Within BLYP, Ba2CoIr3As4 (C222) is found to have a magnetization M of 0.07 μ_B/atom. Within DFT-PBEsol, In3Al3Ru4Mn2 (I4/mmm, no. 139) (on the lattice of Mn2Fe4Al3In3) (remark: doubtful: two programs disagree under PBEsol) is found to have a magnetization M of 0.44 μ_B/atom. Al2ZnNiEu (Fmm2, no. 42) was studied in vdW-DF2, where its magnetization M equals 1.38 μ_B/atom. Within LDA+U+SOC, Y2EuO4I (P4/mmm, no. 123) is found to have a magnetization M of 0.75 μ_B/atom. Within vdW-DF-cx, manganese(II) oxide (Cmc21, no. 36) is found to have a magnetization M of 0.00 μ_B/atom. VScO2Br2 (Pmm2, no. 25) was studied in DFT (LDA), where its magnetization M equals 0.33 μ_B/atom. Fe2Al (P-3m1) was studied in WC, where its magnetization M equals 1.42 μ_B/atom. iron digermanide (Fmmm, no. 69) was studied in DFT-r2SCAN, where its magnetization M equals 0.00 μ_B/atom.